Computed values

GGA-PBE gives Pt₂Ge (space group P6₃/mmc, No. 194) (pressure: 5 GPa) a volume per atom of 15.5 Å^3/atom.